DFT results

- yttrium titanium niobium oxide Y4Ti2Nb2O15 [Imm2, No. 44]: r²SCAN Kurtz–Perry effective second-harmonic generation coefficient d_KP 6.03 pm/V, largest second-harmonic generation d coefficient for all-parallel polarisations 10.2 pm/V, Miller's rule coefficient Δ 0.068 pm/V
- Li2SeO4·H2O [P21, No. 4]: r²SCAN Kurtz–Perry effective second-harmonic generation coefficient d_KP 0.33 pm/V, largest second-harmonic generation d coefficient for all-parallel polarisations 0.52 pm/V, Miller's rule coefficient Δ 0.136 pm/V
- Sn3GeS4 [Pm, No. 6]: r²SCAN Kurtz–Perry effective second-harmonic generation coefficient d_KP 47.4 pm/V, largest second-harmonic generation d coefficient for all-parallel polarisations 81.3 pm/V, Miller's rule coefficient Δ 0.034 pm/V
- melilite-type La2Be2GeO7: r²SCAN Kurtz–Perry effective second-harmonic generation coefficient d_KP 0.37 pm/V, largest second-harmonic generation d coefficient for all-parallel polarisations 0.50 pm/V, Miller's rule coefficient Δ 0.020 pm/V